formula; space group; theory; volume per atom [Å^3/atom]
Lu4O5S; P-3m1; rev-vdW-DF2; 14.1